First-principles data

rock-salt MgO with 1 Ti for Mg and 2 Li for Mg in 16 formula units (lowest arrangement found, stress-free, space group I4/mmm, pseudocubic axes a ≤ b ≤ c) was studied in GGA-PBEsol (remark: the same calculation in PBEsol on the r2SCAN+rVV10 structure missed its lab check), where its optical permittivity along a equals 3.48, its optical permittivity along b equals 3.48 and its optical permittivity along c equals 3.48.
Within LDA, perovskite CaTiO$_3$ with 1 substitutional W_Ti and 1 V_Ca in 8 formula units (lowest arrangement found, stress-free, space group P1, pseudocubic axes a ≤ b ≤ c) (remark: the same calculation in PBEsol on the r2SCAN+rVV10 structure missed its lab check) is found to have an optical permittivity along a of 6.33, an optical permittivity along b of 6.20 and an optical permittivity along c of 6.37.
Within GGA-PBEsol, Ruddlesden-Popper-type Sr$_4$Zr$_3$O$_{10}$ ((001) film at -2% biaxial strain, space group P21/c, the ideal Ruddlesden-Popper cell's axes a ≤ b) (remark: the same calculation in PBEsol on the r2SCAN+rVV10 structure missed its lab check; the Ruddlesden-Popper cell can't hold tilts that may lower it) is found to have an optical permittivity along a of 4.48, an optical permittivity along b of 4.48 and an optical permittivity along c of 4.44.
rocksalt SrO with 2 Sr replaced by Mg in a supercell of 16 formula units (one quasi-random cell, stress-free, space group Cm, pseudocubic axes a ≤ b ≤ c) was studied in GGA-PBEsol (remark: the same calculation in PBEsol on the r2SCAN+rVV10 structure missed its lab check), where its optical permittivity along a equals 3.86, its optical permittivity along b equals 3.85 and its optical permittivity along c equals 3.85.